Q: What does r2SCAN give for Ir2TaTi5 (space group #115)?
A: The average partial charge on titanium by Bader partitioning is 1.05 e, the average partial charge on tantalum by Bader partitioning is 0.32 e and the average partial charge on iridium by Bader partitioning is -2.79 e.

Task: estimate the r2SCAN result for K2Na3Pb (space group R-3m).
Answer: average partial charge on potassium by Bader partitioning 0.65 e, average partial charge on sodium by Bader partitioning 0.46 e and average partial charge on lead by Bader partitioning -2.70 e